Simulation summary

Compound & System & Functional & Remark & Thermochemical threshold energy at 0 K [eV] \\
\hline
the gas-phase ion-pair formation e⁻ + AlPhCl → AlPh⁺ + Cl⁻ + e⁻ & - & ωB97M-V//ωB97X-D3(BJ) & not checked against measurements & 7.47 \\
GeFBr⁻ + Br dissociation channel of electron attachment to an isolated GeFBr$_{2}$ molecule & - & ωB97M-V//ωB97X-D3(BJ) & not checked against measurements & -0.02 \\
gas-phase dissociative electron attachment e⁻ + HfCl2(OEt) → HfCl(OEt) + Cl⁻ & - & ωB97M-V//ωB97X-D3(BJ) & not checked against measurements; the spin-orbit correction may lower a closed shell slightly too much & 1.44 \\
dissociative attachment process e + FeI(CO)$_{4}$ → I⁻ + Fe(CO)$_{4}$ in the gas phase & - & PBE0-D3(BJ)//ωB97X-D3(BJ) & not checked against measurements; a ground state's spin is unsure & -0.76 \\
electron-induced ion-pair dissociation of gaseous HfCl$_{4}$(CO) into CO⁺ and HfCl$_{4}$⁻ & - & r2SCAN-D4//ωB97X-D3(BJ) & not checked against measurements & 13.00 \\
the gas-phase ion-pair formation e⁻ + tBuCHO → (CH3)2CCHO⁺ + CH3⁻ + e⁻ & parent molecule: 2,2-dimethylpropanal & r2SCAN-D4//ωB97X-D3(BJ) & not checked against measurements & 11.17 \\
gas-phase dissociative ionization e⁻ + Si(OMe)(OEt) → Si(OMe)⁺ + OEt + 2 e⁻ & - & r2SCAN-D4//ωB97X-D3(BJ) & not checked against measurements; a structure keeps a stray imaginary mode & 10.87 \\
ZrOI⁺ formation from gas-phase ZrOI$_{2}$ (e⁻ + ZrOI$_{2}$ → ZrOI⁺ + I + 2e⁻) & - & r2SCAN-D4//ωB97X-D3(BJ) & not checked against measurements; includes a large, rough spin-orbit shift & 10.68 \\